Within DFT-LDA, Nb3VS6Se2 (P3m1) (remark: doubtful: it includes the strain energy of another functional's geometry) is found to have a formation energy of -1.05 eV/atom.
Within MS-PBEl, VS2 (Fd-3m) is found to have a formation energy of -0.75 eV/atom.
cubic CoInSn intermetallic (No. 216) was studied in r2SCAN meta-GGA, where its formation energy equals 0.06 eV/atom.
rhombohedral MgZr₂Pt₄Zn intermetallic (No. 166) was studied in DFT (PBEsol), where its formation energy equals -0.88 eV/atom.
Within TM, trigonal hafnium tantalum vanadium nitride Hf₃Ta₂VN₆ (No. 156) (remark: doubtful: it includes the strain energy of another functional's geometry) is found to have a formation energy of -1.45 eV/atom.
Within HSE06 hybrid DFT, rhombohedral gadolinium thallium sulfide GdTlS₂ (No. 166) is found to have a formation energy of -1.60 eV/atom.
AlGa3S4I4 (Cm) was studied in r2SCAN+D3(BJ), where its formation energy equals -0.93 eV/atom.
Within PET-OMat-S (machine-learned potential), trigonal Ta₂Sn₃S₃Se₇ (No. 156) (remark: doubtful: it includes the strain energy of another functional's geometry) is found to have a formation energy of -0.50 eV/atom.
Within DFT (PBEsol), orthorhombic Pt₃Ti₂CuAl₆ intermetallic (No. 65) is found to have a formation energy of -0.68 eV/atom.
Within rSCAN, orthorhombic Ta₅Nb₅Mn₂ intermetallic (No. 25) (Pmm2-ordered, unlike-pair fraction 52%) (remark: doubtful: it includes the strain energy of another functional's geometry) is found to have a formation energy of 0.06 eV/atom.
tetragonal ZnMg₄S₂Se₃ (No. 119) was studied in SevenNet-l3i5 (machine-learned potential), where its formation energy equals -1.18 eV/atom.
trigonal TaMoCo intermetallic (No. 156) was studied in DFT (PBEsol), where its formation energy equals 0.27 eV/atom.
Within PET-OMat-S (machine-learned potential), H4MnNBr3 (P63) (remark: not the ground state) is found to have a formation energy of -0.75 eV/atom.
tetragonal Fe₂Rh₅Pd intermetallic (No. 139) was studied in DFT (PBEsol), where its formation energy equals -0.01 eV/atom.
Ca3Nb2TiO9 (P-3m1) was studied in GAM, where its formation energy equals -2.43 eV/atom.
Sc4RhPt2Ga (R-3m) was studied in MACE-MPA-0 (machine-learned potential), where its formation energy equals -1.03 eV/atom.
Within optB88-vdW, monoclinic molybdenum niobium telluride Mo₂NbTe₆ (No. 12) (remark: doubtful: it includes the strain energy of another functional's geometry) is found to have a formation energy of -0.18 eV/atom.
monoclinic C₆H₈P₂ (No. 14) was studied in r2SCAN+D4 (remark: doubtful: it includes the strain energy of another functional's geometry), where its formation energy equals 0.00 eV/atom.
Within PET-MAD-S 1.6 (machine-learned potential), Ag6CdGa (P4/mmm) is found to have a formation energy of -0.01 eV/atom.
Within rMS-RPBEl, monoclinic Hf₄Pt₃Pd intermetallic (No. 6) is found to have a formation energy of -1.08 eV/atom.
monoclinic MoRuCo intermetallic (No. 11) was studied in HSE06 hybrid DFT (remark: doubtful: it includes the strain energy of another functional's geometry), where its formation energy equals 0.35 eV/atom.
monoclinic magnesium cadmium copper phosphide MgCdCu₄P₄ (No. 12) was studied in MACE-MPA-0 (machine-learned potential), where its formation energy equals -0.09 eV/atom.
Within r2SCAN meta-GGA, orthorhombic Zr₂Ag₂Ga₃Sn intermetallic (No. 69) is found to have a formation energy of -0.36 eV/atom.
Within DFT (PBEsol), SbBPAs (R3m) is found to have a formation energy of -0.01 eV/atom.